Computed values

tetragonal Nb6Bi2O in #115 / r²SCAN, intrinsic part, bands filled at 300 K / σ_SH (r2SCAN): -261 ħ/e S/cm / unconventional spin Hall conductivity (r²SCAN, spin polarisation along the spin flow): 217 ħ/e S/cm